[r²SCAN+rVV10] Ti_4 on O-terminated TiN(111), O filling every site of the next N layer, non-reacted adsorption configuration (remark: this method missed its lab check; rests on an intact structure that is metastable against reacting with the surface; its magnetic state differs between methods; an idealized termination): energy of the heaped or upright form less the flat-lying form = 0.89 eV
[r²SCAN+rVV10] a 4-atom Sb cluster on a free monolayer of MoS2, with one top S in 16 missing, unreacted with the surface (remark: this method missed its lab check; the flat form isn't level): energy of the heaped or upright form less the flat-lying form = -2.25 eV
[HSE06+D3(BJ)//r²SCAN+rVV10] Mo_4/SiO2(101) (α-cristobalite, 2.4 OSiMe3 nm⁻², 2.4 OH nm⁻²), non-reacted adsorption configuration (remark: the same calculation in r2SCAN+rVV10 missed its lab check; may include a change of the surface itself; an atom lies within the surface; rests on an intact structure that is metastable against reacting with the surface; the program warned about an electronic state; the flat form may be barely stable, or a saddle; the flat form isn't level): energy of the heaped or upright form less the flat-lying form = -0.69 eV
[HSE06+D3(BJ)//r²SCAN+rVV10] W_2 cluster on the clean α-Al2O3(0001) surface, non-reacted adsorption configuration (remark: the same calculation in r2SCAN+rVV10 missed its lab check; the program warned about an electronic state; the heaped form may be barely stable, or a saddle): energy of the heaped or upright form less the flat-lying form = 1.30 eV